Q: What does r2SCAN give for an O atom (bonded to 1 Ga and 3 Zn; to 4 Zn without the defect; 2.72 Å from the defect) at interstitial H (charge -1; as H on metal; nearest metals Zn at 1.6 Å, Zn at 1.8 Å, Zn at 2.8 Å, Zn at 3.2 Å and Ga at 3.3 Å) in amorphous Ga-Zn oxide (Ga:Zn = 1:2) (remark: not checked against measurements; a learned potential made the glass; usually not the lowest form at this charge; includes a lasting rearrangement of the glass; without the cell's charged background, about 0.2 eV higher per unit of positive charge; with the core hole its sign may differ)?
A: The initial-state O 1s core-level binding energy shift relative to the O average in the defect-free film is -0.21 eV and the initial-state O 1s core-level shift (CLS) from the same atom's binding energy in the pristine structure is -0.25 eV.

Task: estimate the transition-state theory on RPBE//r2SCAN+rVV10 result for the reaction O-AlMe2* + NH3 → O-AlMe(NH2)* + CH4 (co-reactant's ligand exchange; following O-H* + AlMe3 → O-AlMe2* + CH4; the grafted Al is bonded to one O and one OH of the surface) on α-cristobalite SiO2(101) with 4.9 single silanols per nm² (1.63 nm² cell) (remark: r2SCAN+rVV10 missed its lab check on barriers).
Answer: log10 r (r in s⁻¹ per free site), from the gas phase at 1 Torr and 300 °C 0.7, log10 r (r in s⁻¹ per free site), from the gas phase at 1 Torr and 400 °C 1.0, lg(k/s⁻¹), adsorbed state → TS, at 100 °C -0.8, lg(k/s⁻¹), adsorbed state → TS, at 200 °C 1.8, lg(k/s⁻¹), adsorbed state → TS, at 300 °C 3.5 and lg(k/s⁻¹), adsorbed state → TS, at 400 °C 4.6

Q: What does HSE06 on r2SCAN geometries give for an In atom (bonded to 5 O; to 6 O without the defect; 3.52 Å from the defect) at an O vacancy holding one H (charge +1; as H on metal; the missing O was bonded to 1 In and 2 Ga; nearest metals In at 1.9 Å, Ga at 2.4 Å, Ga at 2.7 Å, Zn at 3.2 Å and Zn at 3.3 Å) in amorphous In-Ga-Zn oxide (In:Ga:Zn = 2:1:1) (remark: such values missed their lab check, which had only other elements; a learned potential made the glass)?
A: The quadrupole coupling constant C_Q of ¹¹⁵In is -213 MHz.

Q: What does ωB97M-V/SMD//B3LYP-D4 give for TS2 (In–P hydrolysis by H2O, InP model cluster In(OH)$_{2}$(H$_{2}$O)-PH$_{2}$, aqueous phase) (1 further explicit water, in pure water, hydrolysis; at this point: In-P breaks)?
A: The WBI(In–P_leaving) is 0.09, the net atomic charge of the indium centre from intrinsic atomic orbitals is 1.61 e and the IAO-derived partial atomic charge on the P being displaced is 0.07 e.

Q: What does LDA give for P-doped wurtzite GaN (4.17% anion substitution) (variable-cell relaxation to zero stress, Ga$_{48}$P$_{2}$N$_{46}$ supercell) (remark: not checked against measurements)?
A: The lattice parameter a is 3.180 Å and the lattice parameter c is 5.185 Å.

Task: estimate the ωB97M-V//ωB97X-D3(BJ) result for the gas-phase dissociative ionization e⁻ + TiCl3(SMe) → TiCl3⁺ + SMe + 2 e⁻ (remark: not checked against measurements).
Answer: thermochemical threshold at 0 K 11.60 eV

Task: estimate the ωB97X-D3(BJ) result for gaseous AlClI⁺ (singlet, cation of: chloroiodoaluminium).
Answer: zero-point energy 0.079 eV

Q: What does PBEsol give for Si$_\text{i}$ migration in zincblende gallium monoarsenide (space group No. 216) (path: the lowest for long-range travel, charge +2) (remark: the same calculation in r2SCAN missed its lab check)?
A: The activation volume for migration (positive when the barrier increases with pressure) is 4.2 Å^3, the lowest slope of migration energy vs. tensile biaxial strain in the (001) plane among hop orientations is -33 meV/%, the rate of change of the diffusion barrier with equibiaxial tensile strain in the (001) plane, highest value over orientations is 6 meV/%, the lowest (signed) strain coefficient of the migration energy among orientations, under uniaxial tension along [110] is -87 meV/% and the maximum strain derivative of the migration barrier over orientations, uniaxial stress along [110] (tensile strain positive) is 55 meV/%.